DFT results

cubic WO3, +0.5% (001) biaxial strain by HSE06@PBE -> computed electronic band gap 2.18 eV; vs experiment: unstrained WO3 (phase not stated): band gap 2.8 eV (orthorhombic)
tetragonal PbTiO3, +2% (001) biaxial strain by PBE -> directionally averaged hole effective mass (harmonic mean) 0.469 m0
HgCd2Zn2S5 (No. 160), +1% (0001) biaxial strain by CHGNet 0.3.0 (machine-learned potential) -> cell volume per atom 24.1 Å3/atom
Ba2SrZr3O9 (No. 65), at a pressure of 5 GPa by vdW-DF-cx -> cell volume per atom 14.2 Å3/atom